Calculated properties

FeAl, (110) film, about 8 Å thick, with Ti for the outermost Al; r²SCAN (remark: doubtful); near-Fermi-level density of states (DOS, window half-width ≈ 0.2 eV) 0.891 states/eV per atom; spin polarization P close to the Fermi level -36.96 %; highest spin magnetic moment among all atomic sites 2.127 μ_B
TiWCo6 [P4/mmm]; PBE; a 5.058 Å; lattice constant c 3.586 Å
CsZrBr3 [No. 194], (10-10) slab, d_slab = 20.7 Å; WC; work function 2.5 eV
InGa3PSb3 [No. 8]; PBEsol; volume per atom 28 Å³ per atom